{"compound": "Ba16 Cu7 Hf1 O48 Te7 Th1", "space_group": "Amm2, no. 38", "method": "r2SCAN+U", "mean atomic volume [Å³ per atom]": 14.0}